Calculated properties

| Compound | Space group | Method | Result |
|---|---|---|---|
| PbSnSSe | P4/mmm | r²SCAN | heat of formation -0.52 eV per atom |
| CsCl-type CsAu | Pm-3m | GLLB-SC | electron band mass 0.31 m_e |